Calculated properties

hexagonal La2O3 (P-3m1), Cr on La's site, charge -2, spin 5/2, about C1 symmetry, nucleus: Cr with 2 O at 2.03 Å, part of the defect and with the most spin by DD-PBE0 on HSE06 geometries (remark: not checked against measurements; this charge is never the stable one; the ground state is unsure) => quadrupole coupling eQVzz/h of ⁵³Cr 30.8 MHz